Simulation summary

bixbyite In2O3 (space group Ia-3), F on O's site next to interstitial F, in its lowest form at each charge | HSEsol (remark: not checked against measurements) | relaxation volume ΔV_rel of the +1 charge state, Fermi energy at the valence band edge: 8.5 Å³ | relaxation volume for q = +1, EF at the CBM: 14.1 Å³